Task: estimate the HSE06 with spin–orbit coupling result for conduction electrons in In₅AgSe₄S₄ (P4̄2m).
Answer: Seebeck coefficient at 900 K (doping 1e+18 per cm³) -422 μV/K, Seebeck coefficient at 900 K (doping 1e+19 per cm³) -232 μV/K and Seebeck coefficient at 900 K (doping 1e+20 per cm³) -87 μV/K

Task: estimate the r²SCAN with spin–orbit coupling result for conduction electrons in AuAlS₂ (gold aluminum sulfide) (P6₃/mmc).
Answer: Seebeck coefficient at 900 K (doping 1e+18 per cm³) -584 μV/K, Seebeck coefficient at 900 K (doping 1e+19 per cm³) -387 μV/K, Seebeck coefficient at 900 K (doping 1e+20 per cm³) -199 μV/K and Seebeck coefficient at 900 K (doping 1e+21 per cm³) -68 μV/K

Q: What does r²SCAN with spin–orbit coupling give for holes in Nd2Zn6Ge3 (P-62m) (remark: The undoped crystal's own electrons and holes change the coefficient by 10 μV/K or more up to 10²⁰ per cm³ at 300 K, up to 10²¹ at 600 K and up to 10²¹ at 900 K, and the second set's often at heavier doping and lower temperature too. Those values, of which some even have their sign reversed, hang on the overlap, and on giving electrons and holes the same relaxation time. r2SCAN can close a real gap)?
A: The Seebeck coefficient at 900 K (doping 1e+18 per cm³) is -9 μV/K, the Seebeck coefficient at 900 K (doping 1e+19 per cm³) is -8 μV/K, the Seebeck coefficient at 900 K (doping 1e+20 per cm³) is -4 μV/K and the Seebeck coefficient at 900 K (doping 1e+21 per cm³) is 37 μV/K.

Task: estimate the r²SCAN with spin–orbit coupling result for conduction electrons in Rb₂BeF₄ (rubidium beryllium fluoride) (Pnma).
Answer: Seebeck coefficient at 900 K (doping 1e+18 per cm³) -550 μV/K, Seebeck coefficient at 900 K (doping 1e+19 per cm³) -353 μV/K and Seebeck coefficient at 900 K (doping 1e+20 per cm³) -169 μV/K